{"formula": "ZrNb3O8", "sg": "Pmmm", "xc": "MACE-MPA-0 (machine-learned potential)", "B_0 [GPa]": 214}